DFT results

DFT-HSE06 predicts that the carbon–aluminum complex (C_{Si}–Al_{Si}) in 4H-SiC in P63mc, hexagonal (4H polytype, charge 0, spin 1/2, on the quasi-cubic site of Si and the quasi-cubic site of Si, about C1 symmetry, nucleus: C with 4 C at 1.59 to 1.68 Å, part of the defect, 1.59 Å from the atom with the most spin) has an isotropic ¹³C hyperfine coupling a of -18.0 MHz, an axial ¹³C hyperfine coupling b (A∥ = a + 2b) of 1.13 MHz, a net spin on the atom (in its Voronoi cell) of -0.003 electrons, a net s spin on the atom (in its PAW sphere) of -0.003 electrons and a net p spin on the atom (in its PAW sphere) of -0.006 electrons.